DFT results

r2SCAN+rVV10 gives the (100) surface of PbUF₆ in Fm-3m (remark: perhaps lowered by a distortion) a surface energy γ of 0.17 J/m².

r²SCAN predicts that the (0001) surface of Gd₁₅LuCu₁₆O₄₈ in R3 (remark: may be polar) has a surface energy γ of 1.47 J/m².

r²SCAN gives the (101) surface of HoMgNi in Cmcm (ISPIN = 1) a surface energy γ of 1.14 J/m².

r2SCAN+rVV10 gives the (100) surface of CsBaBi in Pnma a surface energy γ of 0.37 J/m².

r²SCAN gives the (331) surface of Heusler Rh₂CuSn in Fm-3m a surface energy γ of 1.87 J/m².

r²SCAN gives the (1-11) surface of NbWO₅ in P-1 (remark: perhaps lowered by a distortion) a surface energy γ of 0.97 J/m².

r²SCAN gives the (10-2) surface of Mg₄Mn₅Te₃O₁₈ in P-1 a surface energy γ of 1.12 J/m².

r²SCAN predicts that the (10-14) surface of NaAcS₂ in R-3m has a surface energy γ of 0.44 J/m².

r²SCAN gives the (104) surface of Pa₅Sc₃ in P4/mmm a surface energy γ of 1.43 J/m².

r²SCAN predicts that the (11-1) surface of PdV2O6 in C2/c has a surface energy γ of 0.50 J/m².

r²SCAN predicts that the (031) surface of Gd₃Zn₁₁ in Immm has a surface energy γ of 1.30 J/m².

r²SCAN gives the (10-1) surface of Ca2AlNbO6 in P21/c a surface energy γ of 1.52 J/m².

r²SCAN gives the (010) surface of BaPd₅Sn₃ in Cmcm a surface energy γ of 0.94 J/m².

r²SCAN predicts that the (310) surface of Hf₄CN in I4₁md has a surface energy γ of 2.33 J/m².

r²SCAN gives the (11-20) surface of ZrNb₂Fe₉ in R-3m a surface energy γ of 2.56 J/m².

r2SCAN+rVV10 gives the (101) surface of LiAlGeTe4 in I-4 (remark: may be polar) a surface energy γ of 0.49 J/m².

r²SCAN predicts that the (001) surface of Ta₈Nb₃W₂ in P-1 has a surface energy γ of 2.74 J/m².

r²SCAN predicts that the (10-1) surface of Ca₂AlTiSi₂O₉F in P1 (remark: may be polar) has a surface energy γ of 1.23 J/m².

r²SCAN gives the (001) surface of FeGeSi₃₀ in P1 (ISPIN = 1) (remark: may be polar) a surface energy γ of 1.40 J/m².

r²SCAN predicts that the (100) surface of bcc Fe in Im-3m has a surface energy γ of 2.35 J/m². When Fe (bcc, Im-3m) is measured, the mean surface energy is 2.1 J/m².

r²SCAN gives the (110) surface of Sc₂TiPt₃ in P4/mmm a surface energy γ of 1.27 J/m².

r²SCAN predicts that the (010) surface of Cr₃Ni₇ in C2/m has a surface energy γ of 2.46 J/m².

r²SCAN predicts that the (001) surface of Mg₈Hg₃ZrS₁₂ in P1 (alternative termination) has a surface energy γ of 0.43 J/m².

GGA-PBEsol gives the (001) surface of Ti5Te in C2/m a surface energy γ of 1.23 J/m².

r²SCAN gives the (321) surface of BiCu3Ni4O12 in Im-3 a surface energy γ of 1.32 J/m².

r²SCAN predicts that the (201) surface of Zr₂MoSi₂ in P4/mbm has a surface energy γ of 2.18 J/m².

r²SCAN predicts that the (100) surface of PtSbTe in P2₁3 has a surface energy γ of 0.39 J/m².

r²SCAN gives the (100) surface of NiIn₂O₄ in Imma a surface energy γ of 1.40 J/m².

r2SCAN+rVV10 predicts that the (310) surface of cubic perovskite KBiO₃ has a surface energy γ of 1.09 J/m².

r²SCAN predicts that the (001) surface of CaTiPd₆ in P4/mmm has a surface energy γ of 1.25 J/m².

r²SCAN predicts that the (0001) surface of Zr₅NiSn₃ in P6₃/mcm (ISPIN = 1) has a surface energy γ of 1.53 J/m².

r2SCAN+U+rVV10 gives the (100) surface of SrCuF₄ in I4/mcm a surface energy γ of 0.72 J/m².